First-principles data

r2SCAN+rVV10 gives MnCrS4 in C2/m a K_0 of 50 GPa.